First-principles data

Compound, System, Method, Total arsenic spin population [electrons], Total gallium spin population [electrons], Total nitrogen spin population [electrons]
gallium(III) arsenide, "nitrogen-gallium pair (NAs–GaAs), defect charge +1, electron spin 1/2, point symmetry ~C1", HSE, 0.37, 0.63, 0.00